DFT results

Within rev-vdW-DF2, the bond-breaking step that turns adsorbed SiH2F into adsorbed SiHF plus hydrogen adatom on Co/Si-terminated CoSi2(110) is found to have a Si-H bond length in the transition state (breaking bond) of 2.27 Å, a ν‡ (magnitude of the imaginary frequency, fixed slab) of 410 cm^-1, a net Bader charge of the adsorbate at the transition state of 0.02 e and a ZPE(TS) − ZPE(reactant state) of -0.07 eV.

Within rev-vdW-DF2, Si3H8(ads) → SiH3SiHSiH3(ads) + H(ads) on TaSi2(10-12) (Si termination, Si precoverage 11.8 nm⁻²) (1.53 nm² of surface per periodic cell) is found to have a Si-H bond length in the transition state (breaking bond) of 1.72 Å, a ν‡ (magnitude of the imaginary frequency, fixed slab) of 256 cm^-1, a net Bader charge of the adsorbate at the transition state of -0.31 e and a ZPE(TS) − ZPE(reactant state) of -0.07 eV.

SiH2Br2* dissociation to SiHBr2* + H* over Si-terminated HfSi(210) (lattice constants b < c < a) was studied in rev-vdW-DF2 (remark: it probably has a faster way to split), where its Si-H bond length in the transition state (breaking bond) equals 2.08 Å, its ν‡ (magnitude of the imaginary frequency, fixed slab) equals 449 cm^-1, its net Bader charge of the adsorbate at the transition state equals -1.06 e and its ZPE(TS) − ZPE(reactant state) equals -0.08 eV.

dissociation of adsorbed SiH3Cl into SiH2Cl* and H* on the Ru/Si-terminated (110) surface of CsCl-type RuSi at a Cl precoverage of 7.2 nm⁻² (0.97 nm² of surface per periodic cell) was studied in rev-vdW-DF2 (remark: the surface itself rearranges; the layer rearranges into a higher form than its reference, and a lower one may exist), where its Si-H bond length in the transition state (breaking bond) equals 2.56 Å, its ν‡ (magnitude of the imaginary frequency, fixed slab) equals 240 cm^-1, its net Bader charge of the adsorbate at the transition state equals -0.12 e and its ZPE(TS) − ZPE(reactant state) equals -0.05 eV.